| formula | system | functional | normal stress σ at a strain of 0% [GPa] | normal stress σ at a strain of 3% [GPa] | normal stress σ at a strain of 6% [GPa] | normal stress σ at a strain of 9% [GPa] | normal stress σ at a strain of 12% [GPa] | normal stress σ at a strain of 15% [GPa] |
|---|---|---|---|---|---|---|---|---|
| Ru_Cu substitutional defect at the Σ5(310)[001] STGB in fcc Cu | one Ru atom per 0.20 nm² of boundary, pulled along its normal at 0 K with the lateral lattice held, 40-site bicrystal 3.6 Å across at its narrowest with boundaries 12 Å apart, strain counted from the clean bicrystal's length, tension positive | r²SCAN | 0.8 | 6.1 | 10.4 | 13.9 | 16.7 | 17.8 |